Formula	Space group	Functional	Remark	Energy of mixing from In4N3Sb and In4P3Sb in the Pmm2 structure [meV/atom]
In4 N1 P2 Sb1	Pmm2	mBEEF	doubtful: it includes the strain energy of another functional's geometry	38.89
In4 N2 P1 Sb1	Pm	mBEEF	doubtful: it includes the strain energy of another functional's geometry	37.10